| compound | symmetry | method | remark | result |
|---|---|---|---|---|
| Cr₈Ti₇SnF₄₈ | I4/mmm | r2SCAN+U | the magnetic order is undecided | maximum local moment m_max 3.13 μB; saturation magnetization 0.19 T; ferromagnetic stabilization energy relative to the lowest competing magnetic order 0.0 meV per magnetic atom |
| Ca24Hf3IrO32 | Pm-3m | DFT (r2SCAN) | the magnetic order is undecided | maximum local moment m_max 0.51 μB; saturation magnetization 0.01 T; ferromagnetic stabilization energy relative to the lowest competing magnetic order 0.0 meV per magnetic atom |
| Ag8Mg3Ga4RhF28 | P1 | DFT (r2SCAN) | the magnetic order is undecided | maximum local moment m_max 0.70 μB; saturation magnetization 0.02 T; ferromagnetic stabilization energy relative to the lowest competing magnetic order 0.0 meV per magnetic atom |
| Sc₃Te | Cmcm | r2SCAN+rVV10 | the magnetic order is undecided | maximum local moment m_max 0.20 μB; saturation magnetization 0.12 T; magnitude of the spin polarisation P at the Fermi energy 12 %; ferromagnetic stabilization energy relative to the lowest competing magnetic order 1 meV per magnetic atom |
| La₂GdO₃ | P-3m1 | r2SCAN+rVV10 | - | maximum local moment m_max 6.89 μB; saturation magnetization 0.00 T; magnitude of the spin polarisation P at the Fermi energy 0.00 %; ferromagnetic stabilization energy relative to the lowest competing magnetic order -12 meV per magnetic atom |
| Ca7MnRu16O48 | P-31m | DFT (r2SCAN) | the magnetic order is undecided | maximum local moment m_max 4.22 μB; saturation magnetization 0.07 T |
| Fe29InO40 | I-4 | r2SCAN+U | - | maximum local moment m_max 3.95 μB; saturation magnetization 0.72 T; ferromagnetic stabilization energy relative to the lowest competing magnetic order -174 meV per magnetic atom |
| Fe3Al2Ge | P63/mmc | DFT (r2SCAN) | - | maximum local moment m_max 2.31 μB; saturation magnetization 0.00 T; magnitude of the spin polarisation P at the Fermi energy 0.00 %; ferromagnetic stabilization energy relative to the lowest competing magnetic order -54 meV per magnetic atom |
| Li₄Mn₃V₃Sb₂O₁₆ | P1 | r2SCAN+U | the magnetic order is undecided | maximum local moment m_max 4.03 μB; saturation magnetization 0.24 T; ferromagnetic stabilization energy relative to the lowest competing magnetic order -6 meV per magnetic atom |
| MnPt₁₅Sc₁₆O₅₆ | R-3m | DFT (r2SCAN) | the magnetic order is undecided | maximum local moment m_max 2.58 μB; saturation magnetization 0.04 T |
| FeCo₅ | Cmmm | DFT (r2SCAN) | - | maximum local moment m_max 2.95 μB; saturation magnetization 2.09 T; magnitude of the spin polarisation P at the Fermi energy 56 %; ferromagnetic stabilization energy relative to the lowest competing magnetic order 155 meV per magnetic atom |
| Pd | - | r2SCAN+rVV10 | - | maximum local moment m_max 0.44 μB; saturation magnetization 0.33 T; magnitude of the spin polarisation P at the Fermi energy 77 %; ferromagnetic stabilization energy relative to the lowest competing magnetic order 11 meV per magnetic atom |
| Co₁₆ZnSi₁₅ | Fm-3m | DFT (r2SCAN) | - | maximum local moment m_max 0.95 μB; saturation magnetization 0.48 T; magnitude of the spin polarisation P at the Fermi energy 56 %; ferromagnetic stabilization energy relative to the lowest competing magnetic order 78 meV per magnetic atom |
| TiVIr₂ | Cmcm | DFT (r2SCAN) | - | maximum local moment m_max 0.90 μB; saturation magnetization 0.00 T; magnitude of the spin polarisation P at the Fermi energy 0.00 %; ferromagnetic stabilization energy relative to the lowest competing magnetic order -14 meV per magnetic atom |
| CoNi₆Cu | R-3m | DFT (r2SCAN) | the magnetic order is undecided | maximum local moment m_max 1.98 μB; saturation magnetization 0.82 T; magnitude of the spin polarisation P at the Fermi energy 75 %; ferromagnetic stabilization energy relative to the lowest competing magnetic order 1 meV per magnetic atom |
| Rb₅As₂Br₂ | Cmce | r2SCAN+rVV10 | - | maximum local moment m_max 0.15 μB; saturation magnetization 0.00 T; ferromagnetic stabilization energy relative to the lowest competing magnetic order -3 meV per magnetic atom |